[r2SCAN+rVV10] Me3Al on the unpassivated TiN(100) surface, coverage 0.86 × 10¹⁴ cm⁻², molecular state: E_def,surf = 0.23 eV, molecular deformation energy on adsorption = 0.76 eV, ΔE_int of the deformed adsorbate and slab = -3.14 eV, adsorption energy contribution from nonlocal vdW correlation = -0.50 eV
[r2SCAN+rVV10] MeOH adsorbed on amorphous SiO2 with 4.1 F per nm², coverage 0.69 × 10¹⁴ cm⁻², molecular state (remark: one small patch, and a learned potential made the glass; the surface is metastable, as it has a lower form): E_def,surf = 0.12 eV, molecular deformation energy on adsorption = 0.00 eV, ΔE_int of the deformed adsorbate and slab = -0.60 eV, adsorption energy contribution from nonlocal vdW correlation = -0.27 eV, zero-point energy change upon adsorption (ΔZPE) = 0.07 eV, maximum harmonic frequency of the adsorbate = 3775 cm⁻¹
[r2SCAN+rVV10] MgCp2 adsorbed on fluorinated monoclinic HfO2(-111), with 18.3 F per nm², coverage 0.76 per nm², intact (remark: partly dissociated, with a bond stretched by over 18%; the surface is metastable, as it has a lower form; a bond of the surface opens): E_def,surf = 2.17 eV, molecular deformation energy on adsorption = 2.06 eV, ΔE_int of the deformed adsorbate and slab = -5.26 eV, adsorption energy contribution from nonlocal vdW correlation = -0.40 eV
[r2SCAN+rVV10] SiH4 on β-Si3N4(0001) with surface coverages of 6.0 NH2/nm² and 6.0 NH/nm², coverage 0.67 × 10¹⁴ cm⁻², molecular state: E_def,surf = 0.01 eV, molecular deformation energy on adsorption = 0.01 eV, ΔE_int of the deformed adsorbate and slab = -0.25 eV, adsorption energy contribution from nonlocal vdW correlation = -0.15 eV, zero-point energy change upon adsorption (ΔZPE) = 0.05 eV, maximum harmonic frequency of the adsorbate = 2277 cm⁻¹